[r²SCAN ΔSCF] InGaZnO4 in the amorphous state, Zn atom (neighbours O at 1.85, 1.89 and 1.93 Å; nearest metal Ga at 3.00 Å; 3.32 Å from the defect) at an O vacancy (charge +2; the missing O was bonded to 1 Ga and 2 Zn; nearest metals Zn at 1.9 Å, Ga at 2.1 Å, Zn at 2.6 Å, Zn at 2.8 Å and Zn at 3.3 Å) (remark: not checked against measurements; a learned potential made the glass; without the cell's charged background, about 0.2 eV higher per unit of positive charge): Zn 2p core-level shift (CLS) from the mean Zn binding energy in the pristine film = 0.36 eV